DFT results

NaZrS2 [R-3m] by TM (remark: doubtful: it includes the strain energy of another functional's geometry) → formation energy -1.63 eV per atom